Simulation summary

Compound & Space group & System & Theory & Remark & Surface energy [J/m2] \\
\hline
cubic MoTa(110) slab & Pm3̄m, no. 221 & 18.1 Å film & EAM (force field) & - & 2.2 \\
tetragonal LaTeF(100) slab & P4/nmm, no. 129 & 10.6 Å film & r²SCAN+rVV10 & doubtful: it includes the strain energy of another functional's geometry & 0.7 \\